4H-silicon carbide, complex formed by a substitutional Ga impurity at the Si site and a H interstitial, 4H polytype, charge -1, spin 1/2, on the quasi-cubic site of Si, about Cs symmetry, nucleus: Si with 4 C at 1.88 to 1.89 Å, 3.97 Å from the atom with the most spin; DD-PBE0 on HSE06 geometries (remark: this charge is never the stable one; the isotropic part lacks core polarization); ²⁹Si isotropic hf coupling (A_xx + A_yy + A_zz)/3 -29.5 MHz; anisotropic ²⁹Si hyperfine constant b (A∥ = a + 2b) -3.20 MHz
c-silicon, complex formed by a substitutional Ga dopant and a Ni interstitial, charge 0, spin 1/2, about Cs symmetry, nucleus: Si with 1 Ni at 2.33 Å, 3 Si at 2.34 to 2.37 Å and 1 Ga at 2.55 Å, 2.33 Å from the atom with the most spin, mean of 2 alike; HSE06 hybrid DFT (remark: the isotropic part lacks core polarization); ²⁹Si isotropic hf coupling (A_xx + A_yy + A_zz)/3 -2.86 MHz; anisotropic ²⁹Si hyperfine constant b (A∥ = a + 2b) -10.0 MHz